Computed values

gallium zinc oxide (amorphous, 1 Ga per 5 Zn), O atom (neighbours Ga at 1.85 Å (which has 4 O), Zn at 1.91 Å (4 O), Zn at 2.04 Å (4 O), Zn at 2.09 Å (4 O)), sample 5, generated by quenching, no defect introduced, smeared by 1 eV, energy axis anchored to the peak position measured for ZnO by LAK with a full core hole on r2SCAN geometries (remark: not checked against measurements; a learned potential made the glass) => O K-edge XAS peak cross-section (1st of 2 peaks) 1.03 Mb, O K-edge XANES peak height (absolute cross section, 2nd of 2 peaks) 1.04 Mb
amorphous In2O3, O atom (of a hydroxyl; neighbours In at 2.22 Å (which has 6 O), In at 2.25 Å (6 O), In at 2.27 Å (6 O); H at 0.985 Å; 0.98 Å from the defect) at interstitial H (charge +1; as a hydroxyl; nearest metals In at 2.4 Å, In at 2.7 Å, In at 2.8 Å, In at 2.9 Å and In at 3.7 Å), 1 eV broadening, energy scale calibrated to ZnO's measured peak by r2SCAN with half a core hole (remark: such values missed their lab check; a learned potential made the glass) => O K-edge absorption onset at a cross section of 0.25 Mb 533.20 eV, centre of gravity of the oxygen K-edge X-ray absorption spectrum over 528–548 eV 539.90 eV, X-ray absorption peak energy Ep (O K edge, 1st of 2 peaks) 537.1 eV, absorption peak position E_peak at the O K edge (peak 2 of 2) 540.1 eV
amorphous In-Ga oxide (In:Ga = 2:1), O atom (bonded to 1 In and 2 Ga; 2.74 Å from the defect) at interstitial H (charge -1; as a hydroxyl; nearest metals In at 2.5 Å, Ga at 2.6 Å, In at 2.6 Å, In at 2.7 Å and In at 3.3 Å) by HSE06 on r2SCAN geometries (remark: such values missed their lab check; a learned potential made the glass; metals trap two of the electrons, and in HSE06 such forms are almost never as stable as charge +1) => ¹⁷O QCC (C_Q) 5.91 MHz
wet-etch step in which aqueous F⁻ breaks the In-N bond of the InN cluster model InCl2(H2O)-NHIn(OH)2(H2O), microsolvated by 3 extra waters, 1 mol/L etchant, metal binds the entering ligand first by ωB97M-V/C-PCM//B3LYP-D4 (remark: this method missed its lab check; includes the metal's uptake of water; the metal may hold too few waters; forms with a further bridge, which can be much lower, were left out) => reactant-complex free energy at 25 °C, referenced to the free reactants -69.3 kJ/mol, Gibbs free energy change at 25 °C from the separated reactants to transition state 1 (In-F bond-forming step) -22.9 kJ/mol, Gibbs free energy of the intermediate (bond intact, new non-water ligand on the metal) relative to the separated reactants at 25 °C -81.9 kJ/mol, Gibbs free energy of TS2 (In–N bond cleavage) relative to the separated reactants at 25 °C -8.8 kJ/mol, Gibbs free energy of the product complex relative to the separated reactants at 25 °C -95.2 kJ/mol
amorphous In-Ga oxide (In:Ga = 3:1), O atom (of a hydroxyl; neighbours In at 2.18 Å (which has 6 O), In at 2.20 Å (6 O), In at 2.24 Å (6 O); H at 1.022 Å; 1.02 Å from the defect) at interstitial H (charge +1; as a hydroxyl; nearest metals In at 2.4 Å, In at 2.4 Å, In at 2.8 Å, In at 2.9 Å and In at 2.9 Å) by LAK with a full core hole on r2SCAN geometries (remark: such values missed their lab check; a learned potential made the glass) => O K-edge absorption onset shift relative to the same atom without the defect 1.42 eV, E_centroid(with defect) − E_centroid(without defect) for the same atom's O K-edge absorption 1.55 eV
gaseous ReBr3, name: rhenium tribromide by binary-encounter-Bethe (BEB) theory on G0W0 levels//ωB97X-D3(BJ) (remark: not checked against measurements) => k_ion (Maxwellian electrons, kBT = 2 eV) 7e-16 m³/s, k_ion (Maxwellian electrons, kBT = 3 eV) 5.4e-15 m³/s, k_ion (Maxwellian electrons, kBT = 5 eV) 3.3e-14 m³/s, k_ion (Maxwellian electrons, kBT = 10 eV) 1.5e-13 m³/s
initially bare ZrN(100) after substitution of 2.4 N per nm², each by 3 Cl, surface unit cell of 0.84 nm² by r2SCAN+rVV10 => ⟨q_Bader⟩, added Cl, CN_Zr = 4 -0.78 e, average Cl-Zr distance for added Cl with 4 bonded Zr neighbors 2.839 angstrom
gaseous Cr(CO)4(PF3), name: tetracarbonyl(trifluorophosphine)chromium by ωB97X-D3(BJ) => zero-point vibrational energy (ZPVE) 1.230 eV